tetragonal TiPt(110) (space group P4/mmm), 17.7 Å thick by r²SCAN+SOC → N(E) within ~0.2 eV of E$_{F}$ 1.155 states/eV per atom